Calculated properties

Task: estimate the r2SCAN+rVV10 result for a parallel-oriented BN bilayer during a lateral shift of its top layer from Ab Bc to Ab Ca stacking (bottom-up stacking notation, uppercase anions) (remark: this method missed its lab check).
Answer: domain wall (DW) width (shear type, Frenkel-Kontorova estimate) 6.83 nm